DFT results

crystal; system; method; calculated energy gap [eV]; lab value
zinc blende aluminium nitride(110); slab thickness = 6.2 Å; PBEsol+D3(BJ); 2.51; bulk AlN (zincblende, F-43m): band gap 5.34 eV
Ta3B2; thin film exposing the (100) face, approximately 9 Å thick, with Mo on the outermost Ta sites; LDA; 0.00; -